Computed values

| crystal | symmetry | theory | result |
|---|---|---|---|
| tetragonal Ni7GaBi2As2 | I4/mmm, tetragonal | DFT (r2SCAN) | R at λ = 450 nm 59 %; R at λ = 550 nm 64 %; R at λ = 633 nm 65 %; R at λ = 650 nm 65 % |
| monoclinic La2PdZn2 | C2/m, monoclinic | DFT (r2SCAN) | ΔEf -0.54 eV per atom |
| tetragonal Ba2CaPt4Zn3 | P-4m2, tetragonal | DFT (r2SCAN) | modulus of elasticity in shear 15.6 GPa; Young's modulus of elasticity 43.6 GPa; lateral contraction ratio ν 0.40; density ρ 9.71 g/cm3; bulk modulus (K) 67.1 GPa; universal elastic anisotropy index 1.7 |
| cubic Rb2HgF6 | Fm-3m, cubic | DFT (r2SCAN) | first-neighbor distance r(Hg–F) 2.07 Å; first-neighbor distance r(Rb–F) 3.08 Å |
| SrNi4As2 | Cmmm | DFT (r2SCAN) | average Sr Bader charge 1.43 e; average Ni Bader charge -0.01 e; average As Bader charge -0.69 e |
| tetragonal MoCoZn2 | P4mm, tetragonal | DFT (r2SCAN) | real part of the dielectric function at 633 nm 7.5; imaginary part of the relative permittivity at 633 nm 32 |
| cubic PdAuZnGa | F-43m, cubic | DFT (r2SCAN) | ΔEf -0.36 eV per atom |
| trigonal CsPuSnCl6 | P312, trigonal | r2SCAN+U | first-neighbor distance r(Pu–Cl) 2.74 Å; first-neighbor distance r(Sn–Cl) 2.85 Å; first-neighbor distance r(Cs–Cl) 3.51 Å |
| Ti4NbMn | C2/m | DFT (r2SCAN) | net spin moment 0.00 μB per atom |
| Sc8Pd2Pt | C2/m | DFT (r2SCAN) | total spin magnetic moment with spin-orbit coupling 0.88 μB per formula unit |
| tetragonal ZrMn2Ge2 | I4/mmm, tetragonal | DFT (r2SCAN) | Zr magnetic moment -0.18 Bohr magnetons; Mn magnetic moment 2.64 Bohr magnetons; Ge magnetic moment -0.07 Bohr magnetons |
| tetragonal Y4P3S | I4/mmm, tetragonal | DFT (r2SCAN) | imaginary part of the dielectric constant due to interband transitions at 0.5 eV 5.3; imaginary part of the dielectric constant due to interband transitions at 0.75 eV 1.4; imaginary part of the dielectric constant due to interband transitions at 1 eV 0.58; imaginary part of the dielectric constant due to interband transitions at 1.25 eV 0.36; imaginary part of the dielectric constant due to interband transitions at 1.5 eV 0.59; imaginary part of the dielectric constant due to interband transitions at 2 eV 4.7 |
| monoclinic TlAgHgTe2 | C2/m, monoclinic | r2SCAN+rVV10 | average Bader volume of Tl 29.4 Å³; average Bader volume of Ag 23.7 Å³; average Bader volume of Hg 28.9 Å³; average Bader volume of Te 35.7 Å³ |
| SrCo3B2 | P6/mmm | DFT (r2SCAN) | C_abs/V of a small sphere in water (400–700 nm) 17 μm²/μm³; C_abs/V of a small sphere in water (700–1350 nm) 6.5 μm²/μm³ |
| orthorhombic La5PtGa2 | Pbam, orthorhombic | DFT (r2SCAN) | unscreened Drude plasma energy 2.06 eV; lowest bare plasma energy over all polarisations 1.81 eV; lowest plasmon energy ħω_pl 11.93 eV; −ε1/ε2 at 633 nm 0.30; absorptance averaged over the solar spectrum in the opaque limit 39 %; luminous transmittance T_lum for a 10 nm thin film 27 % |
| VMoAl | Cmcm | DFT (r2SCAN) | wavelength of the reflectance dip 520 nm; reflectance at the dip 53 % |